Calculated properties

wurtzite GaN [P63mc], P on N's site next to interstitial H, charge 0, spin 1/2, about Cs symmetry, nucleus: Ga with 3 N at 1.93 to 1.94 Å and 1 P at 2.27 Å, 3.95 Å from the atom with the most spin by PBEsol on HSE06 geometries (remark: this charge is never the stable one; the isotropic part lacks core polarization) => A_iso(⁶⁹Ga) 673 MHz, Ga-69 dipolar hyperfine constant A_dip (A∥ = A_iso + 2A_dip) 43.5 MHz
β-Ga2O3 [C2/m], N on O's site next to N on O's site, charge +1, spin 1/2, on the O site with 3 Ga at a mean 1.87 Å and the O site with 3 Ga at a mean 1.87 Å, about C2h symmetry, nucleus: Ga with 3 O at 1.82 to 1.87 Å and 1 N at 1.97 Å, 1.97 Å from the atom with the most spin, mean of 4 alike by DD-PBE0 on HSE06 geometries (remark: this charge is never the stable one; the isotropic part lacks core polarization) => A_iso(⁶⁹Ga) -9.48 MHz, Ga-69 dipolar hyperfine constant A_dip (A∥ = A_iso + 2A_dip) 5.98 MHz
monoclinic IGZO [No. 10], Zn_Ga–Zn_Ga pair, Ga and Zn ordered in rows, charge +1, spin 3/2, about Cs symmetry, nucleus: Ga with 5 O at 1.84 to 2.15 Å, 3.97 Å from the atom with the most spin, mean of 2 alike by r2SCAN on HSE06 geometries (remark: the isotropic part lacks core polarization; in a test radical the isotropic part was over 25% off the all-electron value) => A_iso(⁶⁹Ga) -18.0 MHz, Ga-69 dipolar hyperfine constant A_dip (A∥ = A_iso + 2A_dip) 0.19 MHz